bixbyite In2O3 (space group Ia-3), Cr on In's site, charge +1, spin 1, on the In site with 6 O at a mean 2.19 Å, about C2 symmetry, nucleus: In with 6 O at 2.12 to 2.32 Å, 3.37 Å from the atom with the most spin, mean of 2 alike / DFT-HSE06 / ¹¹⁵In nuclear quadrupole coupling constant: -100 MHz / η_Q: 0.47 / atomic spin population (Voronoi partitioning): 0.003 electrons / local s-channel spin population (PAW-sphere projection): 0.002 electrons / p-projected spin magnetization within the atom's PAW sphere: 0.002 electrons
InGaZnO4 (IGZO) (space group P2/m, No. 10), gallium self-interstitial, Ga and Zn ordered in rows, charge +2, spin 1/2, about Cs symmetry, nucleus: In with 4 O at 2.07 to 2.12 Å, 2 Ga at 2.47 to 2.92 Å and 2 Zn at 2.89 Å, part of the defect and with the most spin / r2SCAN on HSE06 geometries (remark: this charge is never the stable one) / ¹¹⁵In nuclear quadrupole coupling constant: -137 MHz / atomic spin population (Voronoi partitioning): 0.183 electrons